Calculated properties

crystal; symmetry; system; observed; method; remark; surface energy [J/m2]
zinc-blende GaAs; F-43m; (110) surface, 6.0 Å film; surface energy 0.76 J/m² (single crystal, (110) face, double cantilever beam); PET-OMat-S (machine-learned potential); -; 0.58
hafnium molybdenum nitride HfMoN₂; Pnnm, No. 58; (100) slab, 7.5 Å film; -; GGA-PBEsol; -; 2.37
NiCu₂ intermetallic; Immm, No. 71; (010) slab, 3.5 Å film; -; vdW-DF-cx; doubtful: it includes the strain energy of another functional's geometry; 2.55
copper indium aluminum oxide Cu₃In₂AlO₆; C2/m, No. 12; (100) slab, 10.1 Å film; -; MACE-MPA-0 (machine-learned potential); -; 1.19
titanium molybdenum nitride Ti₃MoN₂; Imm2, No. 44; (010) slab, 4.1 Å film; -; MACE-MPA-0 (machine-learned potential); -; 1.94
ordered Hg₀.₅Zn₀.₅Se; P3m1, No. 156; (112̄0) slab, 6.3 Å film; -; GGA-PBE; -; 0.15
AuPdSn2; P-3m1; (11-20) surface, 6.3 Å film; -; GGA-PBEsol; doubtful: it includes the strain energy of another functional's geometry; 0.93
KSbS₂; C2/c, No. 15; (001) slab, 8.8 Å film; -; PET-OMAD-S (machine-learned potential); -; 0.19
ScInN2; R-3m; (10-10) surface, 3.8 Å film; -; PET-OMAD-S (machine-learned potential); -; 1.72
FeB-type HfSi; -; (001) slab, 5.2 Å film; -; GGA-PBEsol; -; 2.55
zirconium cobalt hydride ZrCoH₃; Cmcm, No. 63; (010) slab, 5.1 Å film; -; GGA-PBEsol; -; 2.41
ordered NbAs₀.₅P₀.₅; Imm2, No. 44; (010) slab, 6.8 Å film; -; PET-OMat-S (machine-learned potential); -; 2.30
Nb₃CN₂; Immm, No. 71; (010) slab, 8.8 Å film; -; optB88-vdW; doubtful: it includes the strain energy of another functional's geometry; 1.58
Ga3Al2P4As; R3m; (11-20) surface, 7.9 Å film; -; BLYP; doubtful: it includes the strain energy of another functional's geometry; 0.65
MnFeAl₂ intermetallic; P4/mmm, No. 123; (110) slab, 6.1 Å film; -; MACE-MPA-0 (machine-learned potential); -; 1.78
Mn; Fm3̄m, No. 225; (110) slab, 8.7 Å film; -; MEAM (force field); -; 1.52
Pt2Mo-type VNi₂; Immm, No. 71; (001) slab, 11.3 Å film; -; LDA; -; 3.41
Lu; P6₃/mmc, No. 194; (0001) slab, 10.9 Å film; -; MS2; doubtful: it includes the strain energy of another functional's geometry; 1.31
Ge₂SiC; R3m, No. 160; (112̄0) slab, 7.1 Å film; -; GGA-PBE; doubtful: it includes the strain energy of another functional's geometry; 0.83
lead tin selenide Pb₅SnSe₆; C2/m, No. 12; (010) slab, 12.9 Å film; -; MS2; doubtful: it includes the strain energy of another functional's geometry; 0.34
L12 AuAg₃; -; (111) slab, 4.7 Å film; -; PET-MAD-S 1.6 (machine-learned potential); -; 0.92
yttrium tantalum oxide YTaO₄; P2₁, No. 4; (100) slab, 5.1 Å film; -; GGA-PBEsol; -; 1.15
In₂NP; P3m1, No. 156; (112̄0) slab, 5.7 Å film; -; PET-OMat-S (machine-learned potential); -; 0.55
ZrMoCN; P3m1, No. 156; (112̄0) slab, 9.0 Å film; -; PET-OMat-S (machine-learned potential); -; 2.22
W₅Re₂ intermetallic; C2/m, No. 12; (110) slab, 4.3 Å film; -; EAM (force field); -; 2.65
Ti₂NO; R3̄m, No. 166; (112̄0) slab, 6.0 Å film; -; GGA-PBEsol; -; 2.63
Si6C3SnGe2; Cm; (010) surface, 10.8 Å film; -; r2SCAN+SOC; doubtful: it includes the strain energy of another functional's geometry; 1.39
europium sulfide EuS; Fm3̄m, No. 225; (001) slab, 11.4 Å film; -; GGA-PBEsol; -; 0.59
TaWMo intermetallic; Amm2, No. 38; (010) slab, 6.8 Å film; -; GGA-PBEsol; -; 3.33
CoNiGeSi; Pmm2, No. 25; (110) slab, 8.9 Å film; -; LDA; doubtful: it includes the strain energy of another functional's geometry; 1.37
TiNiSi; F-43m; (110) surface, 3.9 Å film; -; SevenNet-l3i5 (machine-learned potential); -; 1.87
In; Fm-3m; (001) surface, 9.2 Å film; In (I4/mmm): mean surface energy 0.674 J/m² (high temperature, near melting point); r2SCAN+D4; -; 0.46